Simulation summary

At the HSE06 hybrid DFT level, the triclinic Sn2Se3S (10-1) surface (space group #2) (2 Se (out of Sn2Se3) termination above Sn2Se (out of Sn2Se3) and S, from the bulk band edges) shows an E_vac − E_CBM of 5.77 eV.
At the r2SCAN+rVV10 level, the orthorhombic MgHg3Te4 (110) surface (space group #31) (HgTe termination above HgTe, HgTe and MgTe) shows a surface energy of 0.23 J/m2.
At the r2SCAN meta-GGA level, the monoclinic Dy2Al3Si2 (001) surface (space group #12) (Si termination above Dy) shows a surface energy of 1.29 J/m2.
At the r2SCAN+rVV10 level, a dilute solid solution of hafnium in monoclinic BaAs3 (space group #12) (remark: it replaces Ba; with a chemical potential of -3.07 eV for the replaced atom) shows a solution energy relative to the elemental solute of 0.49 eV.
According to r2SCAN+rVV10 with HSE06 band edges, a substitutional cobalt impurity at the magnesium site (CoMg) in tetragonal BaMgBiF (space group #129) has a zero-phonon line for electron capture in charge state 0 of 0.86 eV, a lattice relaxation energy for electron capture by the 0 charge state of 0.35 eV, a mean phonon energy of the q → q − 1 electron-capture transition with q = 0 of 10 meV, a lower-bound estimate of the Huang–Rhys parameter S for electron trapping in charge state 0 of 34.9, a classical activation energy for non-radiative electron capture by a centre of charge 0 of 0.19 eV and an emission peak energy for radiative electron capture in charge state 0 of 0.51 eV.
At the r2SCAN+rVV10 level, the triclinic C12H8Cl2CoN4S2 (110) surface (space group #2) (a half-occupied layer of H termination above H) shows an outward shift δz of outer H atoms with respect to mid-slab of 0.02 angstrom.
According to PBE0, a complex of an oxygen vacancy defect and an oxygen vacancy defect (VO–VO) in hexagonal La2O3 (remark: v_O–v_O(+4) may not be converged) has an E(+4/+3) - E_VBM of 3.52 eV.
At the r2SCAN meta-GGA level, the orthorhombic Sr2Ge (101) surface (space group #62) (SrGe termination above Sr, from the bulk band edges) shows an E_vac − E_CBM of 2.26 eV.
At the r2SCAN meta-GGA level, the (001) surface of SrNi2Ge2 (space group I4/mmm) (ending in Sr over Ge) shows a vacuum work function of 2.58 eV.
According to HSE06 hybrid DFT, a complex of an interstitial hydrogen atom and a nitrogen self-interstitial (H_i–N_i) in GaN has a net spin moment at charge +2 of 0 μB, a net spin moment at charge +1 of 1 μB and a net spin moment at charge 0 of 0 μB.
At the r2SCAN meta-GGA level, the orthorhombic ScGa (001) surface (space group #63) (ScGa termination above ScGa) shows a vacuum work function of 3.72 eV.
At the r2SCAN+rVV10 with HSE06 band edges level, Cd vacancy in CdZn3Te4 (space group P-43m) shows an E(-1/-2) - E_VBM of 0.63 eV and an E_CBM - E(-1/-2) of 1.41 eV.